formula & system & method & remark & ⁶⁷Zn quadrupole coupling constant (C_Q) [MHz] \\
\hline
amorphous InGaZnO4 of low density (5.53 g/cm³) & Zn atom (bonded to 4 O at 1.92 to 1.99 Å), defect-free, quenched sample 1 & LAK on r²SCAN geometries & such values missed their lab check; a learned potential made the glass & 26.1 \\